Computed values

r2SCAN with HSE06 band edges run on Zn2WO4 (space group C2/c, No. 15), point defect W_Zn, at the allowed chemical potentials that minimize its formation energy (remark: further charges may be stable) finished: defect formation enthalpy with the Fermi energy at midgap = 2.85 eV